HCO adsorbed on Mo(321) precovered with 5.4 I per nm², 1.11 nm² cell by rev-vdW-DF2 → net atoms-in-molecules (AIM) charge of the adsorbate -1.14 e, work function change upon adsorption, ΔΦ 0.12 eV, highest harmonic vibrational frequency of the adsorbate 2948 1/cm
CH3O adsorbed on Ru(0001) precovered with 9.8 O per nm², 1.02 nm² cell by rev-vdW-DF2 → net atoms-in-molecules (AIM) charge of the adsorbate -0.37 e, work function change upon adsorption, ΔΦ -0.72 eV, highest harmonic vibrational frequency of the adsorbate 3034 1/cm
CCF3 adsorbed on O-precovered Ir(111) with 5.8 O atoms per nm², 1.03 nm² cell by rev-vdW-DF2 → net atoms-in-molecules (AIM) charge of the adsorbate -0.43 e, work function change upon adsorption, ΔΦ 0.27 eV, highest harmonic vibrational frequency of the adsorbate 1181 1/cm
Cl atom adsorbed on Rh(211) at a Cl precoverage of 5.6 nm⁻², 1.07 nm² cell by rev-vdW-DF2 → net atoms-in-molecules (AIM) charge of the adsorbate -0.37 e, work function change upon adsorption, ΔΦ 0.01 eV, highest harmonic vibrational frequency of the adsorbate 227 1/cm
SiH3 on Si-terminated tetragonal WSi2(112) with 9.6 CO nm⁻² preadsorbed, 1.24 nm² cell by rev-vdW-DF2 (remark: the surface itself rearranges; the layer rearranges into a lower form than its reference; an adsorbed state may be short-lived; the layer has a lower arrangement that the search missed; the search may have missed a lower arrangement of the layer; may include a further rebuilding of the surface; the layer is metastable) → net atoms-in-molecules (AIM) charge of the adsorbate 0.28 e, work function change upon adsorption, ΔΦ -0.24 eV, highest harmonic vibrational frequency of the adsorbate 2199 1/cm
atomic H adsorbed on Si-terminated C54-TiSi2(111) precovered with 6.6 I per nm², 1.36 nm² cell by rev-vdW-DF2 (remark: the surface itself rearranges) → net atoms-in-molecules (AIM) charge of the adsorbate -0.66 e, work function change upon adsorption, ΔΦ -0.02 eV, highest harmonic vibrational frequency of the adsorbate 1704 1/cm
adsorbed SiH3Cl on CoSi(100) (mixed Co/Si termination, CO precoverage 3.4 nm⁻²), 1.17 nm² cell by rev-vdW-DF2 (remark: it may split as it lands) → net atoms-in-molecules (AIM) charge of the adsorbate -0.13 e, work function change upon adsorption, ΔΦ -0.02 eV, highest harmonic vibrational frequency of the adsorbate 2136 1/cm